- Li2CuAs (F-43m): r²SCAN+rVV10 density 4.89 g/cm³, energy above competing phases 39 meV/atom, cohesive energy 3.14 eV/atom
- VCl2 (Pnnm): r²SCAN+rVV10 density 3.31 g/cm³, cohesive energy 4.25 eV/atom; vs observed: VCl2 (P-3m1): density 3.09 g/cm³ (293 K), cohesive energy 3.98 eV per atom (heats of formation)
- Cs2AgLuCl6 (Fm-3m): r2SCAN meta-GGA density 4.21 g/cm³, energy above competing phases -17 meV/atom, cohesive energy 3.79 eV/atom
- tungsten(IV) oxydichloride (P42/mcm): r²SCAN+U density 5.18 g/cm³, energy above competing phases 78 meV/atom; vs observed: WOCl2 (monoclinic): density 5.92 g/cm³
- nickel monohydride (F-43m): GGA-PBE density 7.04 g/cm³, energy above competing phases 14 meV/atom, cohesive energy 3.53 eV/atom, states at Fermi level 0.39 per eV per atom
- Li4SnS4 (C2): GGA-PBEsol density 2.55 g/cm³; vs observed: Li4SnS4 (orthorhombic, Pnma): density 2.552 g/cm³ (X-ray density)
- CsAgB2Se4 (Ima2): r²SCAN+rVV10 density 4.20 g/cm³, energy above competing phases 124 meV/atom, cohesive energy 3.81 eV/atom
- Cr2MnCoP2 (P21/m): r2SCAN meta-GGA density 6.60 g/cm³, energy above competing phases -30 meV/atom, cohesive energy 4.17 eV/atom, states at Fermi level 0.12 per eV per atom